Simulation summary

Compound  Symmetry  Method  Field gradient Vzz (Y) [×10²¹ V/m²]  Field gradient's asymmetry (Y)  Field gradient Vzz (Cr) [×10²¹ V/m²]  Field gradient's asymmetry (Cr)  Quadrupole coupling size (Cr) [MHz]  Highest NQR line (Cr) [MHz]
YCrSbO6  P-31c  r2SCAN+U  -3.77  0.00  10.3  0.00  37.4  18.7